Computed values

Calculations on a neutral Zr vacancy in Zr3RhCu2Al3 (P31m) (27-atom cell) with r²SCAN+D3(BJ)-ATM yield a density of states within about 0.4 eV of the Fermi level of 0.687 states/eV per atom. Calculations on a slab model of the (001) surface of Cr2TeO6 (about 9 Å thick) with HSE12s yield a computed band gap of 3.0 eV. Calculations on A15 V3Au with PBEsol yield a density of states within about 0.4 eV of the Fermi level of 1.398 states/eV per atom. Calculations on BaMg3La2 (P4/mmm, #123) with PET-MAD-S 1.6 (machine-learned potential) yield an elastic constant C44 of 23.39 GPa, a Poisson's ratio (Hill average) of 0.267, a longitudinal speed of sound in a polycrystal of 3.357 km/s, a transverse speed of sound in a polycrystal of 1.894 km/s and an elastic Debye temperature of 192.6 K. Calculations on the (100) surface of HfZrAs2S2 (Imm2) (7.1 Å film) with PBEsol yield a surface energy of 1.4 J/m2. Calculations on the (100) surface of BaMg2Ge2 (I4/mmm, #139) (4.6 Å film) with r²SCAN+SOC (remark: doubtful: it includes the strain energy of another functional's geometry) yield a surface energy of 0.8 J/m2. With PBEsol, we obtain for the (10-11) surface of Fe2O3 (R-3c) (7.8 Å film) a net moment of 0.8 μB/atom. Calculations on Mg4La4Bi3SbO2 (Amm2, #38) with MACE-MPA-0 (machine-learned potential) yield a shear modulus (Hill average) of 25.72 GPa, a Young's modulus (Hill average) of 66.73 GPa, a highest zone-centre vibration of the computed cell of 267.3 cm⁻¹, an energy of mixing from Mg2La2Sb2O and Mg2La2Bi2O in the I4/mmm structure of 4.246 meV/atom, a Poisson's ratio (Hill average) of 0.297 and a longitudinal speed of sound in a polycrystal of 3.592 km/s. With PBEsol, we obtain for Zn replacing Ca (Zn_Ca) in orthorhombic CaTiO3 (1 in 8) a substitution energy of 4.4 eV. With r²SCAN+SOC, we obtain for SrScPt2Zn (I-4m2, #119) (remark: doubtful: it includes the strain energy of another functional's geometry) an energy of formation of -0.9 eV/atom. Calculations on La6Au3Cd2Cu10Sn9 (P2, #3) (far pair) with PBEsol yield a density of states within about 0.4 eV of the Fermi level of 0.449 states/eV per atom. Calculations on Cs2K2Na4TeSe3 (Pm, #6) with evGW0@r²SCAN yield a computed band gap of 3.5 eV. With r²SCAN+D3(BJ), we obtain for As replacing Se (As_Se) (site 3 of 3) in a sheet of In4Se3S (1 in 12) a net spin moment of the cell of 1 μB and a largest spin moment on one atom of 0.339 μB. Calculations on β-USi2 (P6/mmm) with r²SCAN (remark: doubtful: it includes the strain energy of another functional's geometry) yield an energy of formation of -0.4 eV/atom. In experiments on USi2 (phase not stated), the formation enthalpy is -31.2 kcal/mol (298 K). With r²SCAN, we obtain for the (100) surface of ZrPd3 (I4/mmm, #139) (5.9 Å film) a mean distance to the nearest neighbour of 2.758 Å, a distance between the film's outermost nuclei of 3.943 Å and a shortest distance between two atoms of 2.732 Å. With HSE06, we obtain for Pb substituting for Zr in LaZrN2 (R-3m) (1 in 7) a density of states within about 0.4 eV of the Fermi level of 0.216 states/eV per atom.